Simulation summary

Task: estimate the MACE-MPA-0 (machine-learned potential) result for ordered PbS$_{0.5}$Se$_{0.5}$ (C2/m).
Answer: E$_{form}$ -0.56 eV per atom

Q: What does SCAN give for In$_{6}$CS (P$\bar{6}$m2)?
A: The average DOS within approximately ±0.2 eV of the Fermi level is 0.538 states/eV per atom.